DFT results

Cu2AgIn4 intermetallic (#166) by HISS => computed band gap 0.00 eV
Hf5Al2N3 (R-3m), -0.5% uniaxial strain along [11-20] by GGA-PBEsol => average volume per atom 14.5 Å^3/atom
SrBiPO6 (#149) by r²SCAN (remark: doubtful) => orientationally averaged effective hole mass (harmonic average) 4.457 m0
AgSe2O5 (C2/c), -4.5% biaxial strain in the (001) plane, other dimensions held by r²SCAN+D3(BJ) => mean nearest-neighbor separation 1.749 Å, shortest Se nearest-neighbour distance 1.674 Å, longest Se bond length in the first coordination shell 1.830 Å
CuAlS2 (P63/mmc) by r²SCAN => median optical transition energy 6.402 eV
triclinic tetrathiafulvalene (C6H4S4), under 1 GPa pressure by GW (G₀W₀@r²SCAN) => computed band gap 3.36 eV
CuP2WSe6 (#5) by rev-vdW-DF2 (remark: doubtful: a missing or small moment may come from starting with too little spin, or none) => formation energy from the elements -0.02 eV atom⁻¹
CuIF6 (P3m1) by HLE17 => electronic density of states near the Fermi level (within about 0.4 eV) 0.374 states/eV per atom
Pd2TeSeS2 (#1) by LDA => computed band gap 0.26 eV
PtSiS (#29) by MS-B86bl => effective mass of electrons 0.29 m0
Ti6W5Al intermetallic (#71), uniaxially strained by -1.5% along [100] by PET-OMat-S (machine-learned potential) => elastic strain energy 1.012 meV atom⁻¹, uniaxial stress (+ tensile, − compressive) -1.298 GPa
LiVSe2 (P-3m1), at 4 GPa by GGA-PBEsol => unit cell dimension a 3.565 Å, c lattice constant 6.031 Å, D_calc 5.399 g cm⁻³, mean nearest-neighbor separation 2.533 Å, ⟨d⟩ from the V site to its 8 NNs 2.640 Å [experimental value: LiVSe2 (1T, P-3m1) at ambient pressure: a = 3.58, c = 6.36 Å]
TiZr6Bi intermetallic (#143) by HSE (remark: doubtful: it includes the strain energy of another functional's geometry) => energy relative to the Pm-3 ordering 3.055 meV atom⁻¹
Hg3ZnS2Se2 (#35) by B1WC => computed band gap 0.56 eV
silver platinum fluoride (Ag2PtF6) (#164), in the unit cell of K2PtF6 by GGA-PBEsol => computed direct gap Eg,dir 2.100 eV
Ta2CoCu intermetallic (#139) by HSE12 => computed band gap 0.00 eV